reaction Ru(CH2CHCHCH2)(PhEt)* → Ru(CH2CHCCH2)(PhEt)* + H* on Ru(10-15) precovered with 5.9 CO per nm², 1.69 nm² cell, PhEt: ethylbenzene by optB88-vdW//rev-vdW-DF2 (remark: the same calculation in rev-vdW-DF2 missed its lab check on clean surfaces' barriers) → coverage-induced shift of the transition-state energy from its clean-surface value, both relative to the gas phase 0.42 eV